{"compound": "AlGa₂PAs₂", "space_group": "Cm", "system": "biaxially strained by +1% in the (001) plane", "method": "SCAN", "calculated Eg [eV]": 1.59}
{"compound": "InAs", "system": "biaxially strained by +1.5% in the (110) plane", "method": "SevenNet-l3i5 (machine-learned potential)", "energy relative to the unstrained structure [meV per atom]": 3.591, "average in-plane normal stress (+ tensile, − compressive) [GPa]": 1.291}
{"compound": "Co6MoSi6", "space_group": "P6/mmm", "method": "PET-OMat-S (machine-learned potential)", "volume per atom [A^3/atom]": 11.7}
{"compound": "GaKSe₂", "space_group": "I4̄2d", "method": "DFT (r2SCAN)", "me* [m_0]": 0.31}